Computed values

LDA gives neutral antisite indium on the arsenic sublattice (In(As)) (site 4 of 5) in monoclinic In6PAs5 (Cm, no. 8) (cell size N_atoms = 36) a calculated energy gap between occupied and unoccupied states of 0.000 eV.

PBEsol predicts that a lithium dopant on a cadmium site (Li(Cd)) in tetragonal CdHgTe2 (P-4m2, no. 115) (1/8 substitution) has a calculated energy gap between occupied and unoccupied states of 0.000 eV.

optB88-vdW predicts that neutral antisite arsenic on the indium sublattice (As(In)) (site 1 of 2) in monoclinic In2Ga3AlAs6 (Pm, no. 6) (cell size N_atoms = 24) has a calculated energy gap between occupied and unoccupied states of 0.000 eV.

PBE0 predicts that a neutral arsenic vacancy defect (Vac(As)) (next to 1 Al and 3 Ga) in trigonal Ga2AlAs3 (P3m1, no. 156) (cell size N_atoms = 24) (remark: doubtful: the step to a band edge, which was taken from another method's bands, may not hold here) has a calculated energy gap between occupied and unoccupied states of 0.000 eV.

HSE03 predicts that a neutral indium vacancy defect (Vac(In)) (site 1 of 2) in triclinic In2Ga3Sb5 (P1, no. 1) (cell size N_atoms = 30) (remark: doubtful: the step to a band edge, which was taken from another method's bands, may not hold here) has a calculated energy gap between occupied and unoccupied states of 0.000 eV.

rSCAN gives an iron dopant on a gallium site (Fe(Ga)) (site 2 of 2) in orthorhombic Ga3Al2P2As3 (Imm2, no. 44) (with 6.67% iron) a calculated energy gap between occupied and unoccupied states of 0.533 eV.

PBE0@PBE predicts that a tin dopant on an antimony site (Sn(Sb)) in tetragonal ZnSb2O4 (P4_2/mbc, no. 135) (1/8 substitution) has a calculated energy gap between occupied and unoccupied states of 1.645 eV and a largest on-site spin moment of 0.201 μB.

HSE06@PBE gives a nitrogen dopant on an oxygen site (N(O)) in tetragonal GeO2 (doped at 1 in 16, biaxially strained by -2% in the (001) plane) a calculated energy gap between occupied and unoccupied states of 2.742 eV, a total magnetic moment per cell of 1 μB and a largest on-site spin moment of 0.299 μB.

r2SCAN gives a neutral Ta vacancy (site 1 of 2) in Ta3NbN4 (Cmm2) (32-atom cell) a calculated energy gap between occupied and unoccupied states of 0.000 eV.

PBE+D3 predicts that trigonal Ga3Al3As5Sb (P3m1, no. 156) has a calculated energy gap between occupied and unoccupied states of 0.000 eV.

HSE06 predicts that a nitrogen dopant on an oxygen site (N(O)) (site 2 of 3) in monoclinic TiGe3O8 (C2/m, no. 12) (with 12.5% nitrogen) has a calculated energy gap between occupied and unoccupied states of 2.893 eV, a total magnetic moment per cell of 1 μB and a largest on-site spin moment of 0.636 μB.

PBE0 predicts that a neutral Ge vacancy (site 4 of 5) in Ge5Si7 (P3m1) (36-atom cell) has a calculated energy gap between occupied and unoccupied states of 0.000 eV.

PBE gives a neutral silicon vacancy defect (Vac(Si)) in rhombohedral SiC (R3m, no. 160) ((111)-oriented, in-plane biaxial strain of -1%, supercell size 54 atoms) a calculated energy gap between occupied and unoccupied states of 0.000 eV.

HSE03 predicts that a phosphorus dopant on an oxygen site (P(O)) (site 1 of 3) in orthorhombic Ta2O5 (Cmmm, no. 65) (with 20% phosphorus) has a calculated energy gap between occupied and unoccupied states of 0.412 eV, a total magnetic moment per cell of 0.998 μB and a largest on-site spin moment of 0.367 μB.

PBE0 predicts that Sb substituting for Ge (site 1 of 2) in GeSe2 (Fdd2) (16.7% Sb) has a calculated energy gap between occupied and unoccupied states of 1.548 eV, a total magnetic moment per cell of 1 μB and a largest on-site spin moment of 0.236 μB.

WC gives a nitrogen dopant on an oxygen site (N(O)) (next to 1 Co and 3 Cr) in cubic CoMgCr4O8 (F-43m, no. 216) (with 12.5% nitrogen) (remark: not the ground state) a calculated energy gap between occupied and unoccupied states of 0.000 eV.